1. HfZrO4 (space group Pc), interstitial O, polar orthorhombic phase, Hf and Zr in alternate (001) planes, charge +1, spin 1/2, about C1 symmetry, nucleus: O with 2 Hf at 2.06 to 2.10 Å and 1 Zr at 2.19 Å, 3.4 Å from the atom with the most spin: PBEsol on HSE06 geometries (remark: this charge is never the stable one) isotropic hyperfine interaction with the oxygen-17 nucleus -4.25 MHz, anisotropic part b of the ¹⁷O hyperfine interaction (A∥ = a_iso + 2b) -5.63 MHz, ¹⁷O quadrupolar coupling constant CQ 1.62 MHz, atomic spin population (Voronoi partitioning) 0.035 electrons
2. bixbyite In2O3 (space group Ia-3), F on O's site next to a vacancy of In, charge -1, spin 1/2, on the In site with 6 O at a mean 2.19 Å, about C1 symmetry, nucleus: O with 3 In at 2.10 to 2.11 Å, 2.99 Å from the atom with the most spin: r2SCAN on HSE06 geometries (remark: this charge is never the stable one; in a test radical the isotropic part was over 25% off the all-electron value) isotropic hyperfine interaction with the oxygen-17 nucleus -9.74 MHz, anisotropic part b of the ¹⁷O hyperfine interaction (A∥ = a_iso + 2b) -9.16 MHz
3. monoclinic InGaZnO₄ (space group P2/m, monoclinic), complex formed by an interstitial H atom and an O interstitial (Hᵢ–Oᵢ), Ga and Zn ordered in rows, charge 0, spin 1/2, about C1 symmetry, nucleus: O with 1 Ga at 1.84 Å and 2 Zn at 1.95 to 2.02 Å, 2.33 Å from the atom with the most spin: HSE (remark: this charge is never the stable one) isotropic hyperfine interaction with the oxygen-17 nucleus -57.9 MHz, anisotropic part b of the ¹⁷O hyperfine interaction (A∥ = a_iso + 2b) -32.0 MHz, ¹⁷O quadrupolar coupling constant CQ 3.40 MHz, EFG asymmetry parameter η 0.79, atomic spin population (Voronoi partitioning) 0.188 electrons, net s-electron spin within the atom's projector augmented-wave sphere 0.008 electrons
4. monoclinic HfO₂ (space group P2₁/c, monoclinic), complex formed by an O interstitial and an O interstitial (Oᵢ–Oᵢ), charge -1, spin 1/2, about C1 symmetry, nucleus: O with 2 O at 2.01 to 2.27 Å and 3 Hf at 2.09 to 2.36 Å, part of the defect and with the most spin: DD-PBE0 on HSE06 geometries (remark: this charge is never the stable one) isotropic hyperfine interaction with the oxygen-17 nucleus -54.5 MHz, anisotropic part b of the ¹⁷O hyperfine interaction (A∥ = a_iso + 2b) -92.5 MHz, ¹⁷O quadrupolar coupling constant CQ -7.97 MHz, atomic spin population (Voronoi partitioning) 0.560 electrons
5. quartz (SiO₂) (space group P3₂21, trigonal), Tc substitutional on Si (Tc_Si), charge +2, spin 1/2, about C2 symmetry, nucleus: O with 2 Si at 1.58 to 1.63 Å, 4.1 Å from the atom with the most spin, mean of 2 alike: PBEsol on HSE06 geometries isotropic hyperfine interaction with the oxygen-17 nucleus -0.87 MHz, anisotropic part b of the ¹⁷O hyperfine interaction (A∥ = a_iso + 2b) -1.14 MHz, ¹⁷O quadrupolar coupling constant CQ -5.23 MHz, atomic spin population (Voronoi partitioning) 0.006 electrons
6. alpha-Al₂O₃ (space group R3̄c, rhombohedral), complex formed by a N substitutional on O and a vacant O site (N_O–Va_O), charge 0, spin 1/2, about C1 symmetry, nucleus: O with 4 Al at 1.88 to 2.00 Å, 1.94 Å from the atom with the most spin: HSE isotropic hyperfine interaction with the oxygen-17 nucleus -29.1 MHz, anisotropic part b of the ¹⁷O hyperfine interaction (A∥ = a_iso + 2b) -4.38 MHz, ¹⁷O quadrupolar coupling constant CQ 2.94 MHz, EFG asymmetry parameter η 0.72, atomic spin population (Voronoi partitioning) 0.030 electrons, net s-electron spin within the atom's projector augmented-wave sphere 0.003 electrons
7. rutile (TiO₂), Mg substitutional on Ti (Mg_Ti), charge -1, spin 1/2, about Cs symmetry, nucleus: O with 3 Ti at 1.94 to 1.98 Å, 2.69 Å from the atom with the most spin, mean of 2 alike: DD-PBE0 on HSE06 geometries (remark: this charge is never the stable one) isotropic hyperfine interaction with the oxygen-17 nucleus -3.39 MHz, anisotropic part b of the ¹⁷O hyperfine interaction (A∥ = a_iso + 2b) -4.91 MHz, ¹⁷O quadrupolar coupling constant CQ 1.54 MHz, atomic spin population (Voronoi partitioning) 0.027 electrons
8. wurtzite ZnO, As substitutional on O (As_O), charge +1, spin 1, about C1 symmetry, nucleus: O with 4 Zn at 1.92 to 1.99 Å, 3.31 Å from the atom with the most spin: DD-PBE0 on HSE06 geometries isotropic hyperfine interaction with the oxygen-17 nucleus -7.68 MHz, anisotropic part b of the ¹⁷O hyperfine interaction (A∥ = a_iso + 2b) -4.13 MHz, ¹⁷O quadrupolar coupling constant CQ -1.10 MHz, atomic spin population (Voronoi partitioning) 0.048 electrons